Simulation summary

## tetragonal zirconium gallium silicide (Zr$_{5}$Ga$_{2}$Si) (No. 140)
DFT (r2SCAN) results
ΔH$_{f}$: -0.68 eV per atom

## monoclinic strontium rhodium tantalum oxide (Sr$_{2}$RhTaO$_{6}$) (No. 12)
DFT (r2SCAN) results
ΔH$_{f}$: -2.75 eV per atom

## orthorhombic calcium platinum germanide (Ca$_{2}$PtGe$_{3}$) (No. 25)
DFT (r2SCAN) results
ΔH$_{f}$: -0.77 eV per atom

## tetragonal ZrPS (No. 129)
r2SCAN+rVV10 results
ΔH$_{f}$: -1.45 eV per atom

## Li2Be3S4 (P-4m2)
DFT (r2SCAN) results
ΔH$_{f}$: -1.25 eV per atom

## B19 TiAu (No. 51)
r2SCAN+rVV10 results
ΔH$_{f}$: -0.48 eV per atom

## tetragonal scandium titanium antimonide (ScTi$_{3}$Sb) (No. 129)
r2SCAN+rVV10 results
ΔH$_{f}$: -0.50 eV per atom

## rhombohedral cesium lithium aluminum fluoride (Cs$_{2}$LiAl$_{3}$F$_{12}$) (No. 166)
DFT (r2SCAN) results
ΔH$_{f}$: -3.68 eV per atom